When N on O's site next to interstitial H in α-quartz GeO2 (space group P3121) (charge +1, C1 symmetry) is calculated with HSE06 at r²SCAN's lattice, the distance H···O (to the nearest acceptor that the defect's H faces) is 2.114 Å and the bond length N-H (at the defect) is 1.034 Å.